| Formula | Symmetry | Functional | Remark | Formation energy [eV per atom] |
|---|---|---|---|---|
| GaAl3Ti2Lu | Fmm2 | LDA | doubtful: it includes the strain energy of another functional's geometry | -0.5 |
| TaCu2Al | Fm-3m | vdW-DF3-opt2 | - | 0.0 |
| ZrHfWO6 | P312 | LDA | - | -3.1 |
| NbIrAl2 | P4/mmm | PET-OMAD-S (machine-learned potential) | - | -0.6 |